Computed values

According to RPBE on r2SCAN geometries, the recoil ejection of SiHO from the surface of Si0.5Ge0.5(100)-(2×1), with one H on each dimer atom, then modified (added O: 0.8 per nm²) (kick along the outward normal to the group SiHO as a whole with ligands that it shared with its neighbours, which has 1 Si-Si, 1 Si-Ge and 1 O-Si bonds to the surface and whose Si lies 1.38 Å below the highest atom, 1.22 nm² cell at 0 K) (remark: not checked against measurements) has a frozen-atom removal energy (to take neutral SiHO far away with every atom frozen) of 6.24 eV.
According to PBEsol on r2SCAN geometries, the recoil ejection of I from the surface of Si(111) with singly terminated top-layer atoms (2.6 per nm² carrying I instead of H, any others keeping H) (1.15 nm² slab at 0 K, outermost I launched along the outward normal, 1 bond to substrate Si) (remark: the same calculation in r2SCAN missed its lab check on differences between elements' cohesive energies) has a frozen-atom removal energy (to take neutral I far away with every atom frozen) of 3.33 eV.
At the RPBE on r2SCAN geometries level, the recoil ejection of F from the surface of m-HfO2(-111) fluorinated to 18.3 F atoms/nm² (1.31 nm² slab at 0 K, outermost F launched along the outward normal, 1 bond to substrate Hf) (remark: not checked against measurements) shows a frozen-atom removal energy (to take neutral F far away with every atom frozen) of 6.79 eV.
At the RPBE on r2SCAN geometries level, the recoil ejection of Cl from the surface of siloxane-bridged (0001) face of α-quartz SiO2, starting bare, with an added HCl loading of 0.7 per nm² (1.44 nm² slab at 0 K, outermost Cl launched along the outward normal, 1 bond to substrate Si) (remark: not checked against measurements) shows a frozen-atom removal energy (to take neutral Cl far away with every atom frozen) of 4.74 eV.
At the PBEsol on r2SCAN geometries level, the recoil ejection of Si from the surface of bare NiSi(010), in the setting Pnma, whose b is the shortest axis (kick 25° from the outward normal at a random open azimuth to the Si atom, which has 4 Si-Ni and 1 Si-Si bonds to the surface and lies 0.01 Å below the highest atom, 1.13 nm² cell at 0 K) (remark: not checked against measurements) shows a frozen-atom removal energy (to take neutral Si far away with every atom frozen) of 6.63 eV.
At the r2SCAN+rVV10 on r2SCAN geometries level, the recoil ejection of GeF2 from the surface of (100) germanium substrate, originally bare with buckled dimers in a p(2×2) pattern, that has taken up 6.3 × 10¹⁴ HF/cm² (center-of-mass impulse on GeF2 along the outward normal, with its Ge atom 3.38 Å below the highest atom and 2 Ge-Ge bonds to the substrate, cell area 1.28 nm², T = 0 K) (remark: the same calculation in r2SCAN missed its lab check on differences between elements' cohesive energies) shows a frozen-atom removal energy (to take neutral GeF2 far away with every atom frozen) of 2.99 eV.
At the r2SCAN+rVV10 on r2SCAN geometries level, the recoil ejection of AlCl from the surface of Cl-modified Al(110) (13.3 Cl nm⁻² added to the bare surface) (kick along the outward normal to the group fragment of 1 Al and 1 Cl as a whole with ligands that it shared with its neighbours, which has 6 Al-Al and 1 Cl-Al bonds to the surface and whose Al lies 5.69 Å below the highest atom, 0.90 nm² cell at 0 K) (remark: the same calculation in r2SCAN missed its lab check on differences between elements' cohesive energies) shows a frozen-atom removal energy (to take neutral fragment of 1 Al and 1 Cl far away with every atom frozen) of 4.39 eV.
At the r2SCAN+rVV10 on r2SCAN geometries level, the recoil ejection of Mg from the surface of initially bare MgO(100), then modified (O replaced by 2 Cl: 0.7 per nm²) (kick along the outward normal to the Mg atom, which has 4 Mg-O and 1 Mg-Cl bonds to the surface and lies 2.45 Å below the highest atom, 1.41 nm² cell at 0 K) (remark: not checked against measurements) shows a frozen-atom removal energy (to take neutral Mg far away with every atom frozen) of 10.56 eV.
According to HSE06 on r2SCAN geometries, the recoil ejection of H from the surface of reconstructed amorphous InGaZnO4 with OH (1.16 nm² slab at 0 K, outermost H launched along the outward normal, 1 bond to substrate O) (remark: not checked against measurements; a learned potential made the glass) has a frozen-atom removal energy (to take neutral H far away with every atom frozen) of 5.18 eV.
According to r2SCAN+rVV10 on r2SCAN geometries, the recoil ejection of Mo from the surface of Mo(110), with half a layer of O in threefold hollows (2×1) (kick along the outward normal to the Mo atom, which has 10 Mo-Mo and 2 Mo-O bonds to the surface and lies 1.12 Å below the highest atom, 1.12 nm² cell at 0 K) (remark: the same calculation in r2SCAN missed its lab check on differences between elements' cohesive energies) has a frozen-atom removal energy (to take neutral Mo far away with every atom frozen) of 9.51 eV.
According to DFT (r2SCAN), the recoil ejection of S from the surface of S-modified Cu(110) (8.4 S nm⁻² added to the bare surface) (PKA: outermost S with 4 S–Cu bonds to the surface, direction: outward normal, cell: 0.72 nm², temperature: 0 K) (remark: this method missed its lab check on differences between elements' cohesive energies) has a frozen-atom removal energy (to take neutral S far away with every atom frozen) of 4.87 eV.
At the PBEsol on r2SCAN geometries level, the recoil ejection of In from the surface of pristine In0.5Ga0.5As(110) (recoil of an In lying 0.71 Å below the topmost atom (3 In-As bonds to the surface) at 50° to the outward normal, random open azimuth, 1.46 nm² supercell at 0 K) (remark: not checked against measurements) shows a frozen-atom removal energy (to take neutral In far away with every atom frozen) of 5.65 eV.
At the DFT (r2SCAN) level, the recoil ejection of P from the surface of bare InP(110) (kick 50° from the outward normal at a random open azimuth to the P atom, which has 3 P-In bonds to the surface and lies 0.01 Å below the highest atom, 1.47 nm² cell at 0 K) (remark: not checked against measurements) shows a frozen-atom removal energy (to take neutral P far away with every atom frozen) of 5.42 eV.
According to PBEsol on r2SCAN geometries, the recoil ejection of O from the surface of reconstructed β-Ga2O3(010) surface, free of adsorbates (highest-lying O (2 O-Ga bonds to the surface) kicked 50° from the outward normal at a random open azimuth, 1.37 nm² in-plane cell, 0 K) (remark: not checked against measurements) has a frozen-atom removal energy (to take neutral O far away with every atom frozen) of 6.65 eV.